Calculated properties

compound & space group & case & method & remark & conduction band minimum below the vacuum level [eV] & observed \\
\hline
rhombohedral Sb$_2$SeTe$_2$ & R3m, no. 160 & isolated sheet, 3L & PBE+D3 & doubtful & 4.91 & - \\
In2SeS & R3m & sheet, 2 layers & PBE0@PBE & doubtful & 4.31 & - \\
β-Si$_3$N$_4$ & - & (0001) surface, 5.8 Å slab & RPBE & - & 3.74 & Si3N4 (amorphous): electron affinity = 2.1 eV \\
Bi3SbSe2Te4 & Cm & sheet, 1 layer & HSEsol & doubtful & 4.78 & - \\
orthorhombic MgGeN2 & Pna21 & (100) surface, 13.7 Å film & LDA & - & 3.51 & - \\
BiSbTe$_3$ & - & isolated sheet & HSE06@PBE & - & 4.24 & - \\
SnSi2 & P-3m1 & (11-20) surface, 6.2 Å film, hydrogen-capped & HSE06 & - & 3.16 & - \\
SbGaSe2Te & C2/m & sheet, 2 layers & PBE+D3(BJ) & - & 4.68 & - \\
Al$_4$Te$_2$SeS & - & isolated sheet & PBEsol+D3 & - & 4.03 & - \\
GeSiO4 & P21 & (001) surface, 7.0 Å film & GGA-PBEsol & - & 5.11 & - \\
orthorhombic Y$_2$O$_3$ & Pccn, no. 56 & (010) surface, 12.1 Å slab & PBE0@PBE & - & 1.24 & Y2O3 (Ia-3): electron affinity = 1.84 eV \\
orthorhombic Pb$_2$ZrTiO$_6$ & Amm2, no. 38 & (010) surface, 12.0 Å slab & GGA-PBEsol & - & 3.11 & - \\
rhombohedral GeSb$_2$Te$_4$ & R3m, no. 160 & isolated sheet, 1L & LDA & doubtful & 5.03 & - \\
CdTe & - & slab cut parallel to the (10$\bar{1}$0) plane, thickness ~12 Å, Se replacing the outermost Te atoms & HSE06@PBE & - & 4.06 & - \\
Ti$_2$SeS$_3$ & - & isolated sheet & GGA-PBEsol & - & 5.94 & - \\
orthorhombic Cd$_2$SnO$_4$ & Pbam, no. 55 & (010) surface, 5.0 Å slab & PBE+D3(BJ) & - & 4.70 & - \\